DFT results

Crystal	Space group	System	Functional	Charge-state transition level (-1/+1) referenced to the VBM [eV]	Charge-state transition level (-1/+1) under the CBM [eV]
BaGeSi3O9	#188	F incorporated on the O sublattice, 12l Wyckoff site, x = 0.1, y = 0.43, z = 0.11	r2SCAN with HSE06 band edges	4.74	1.26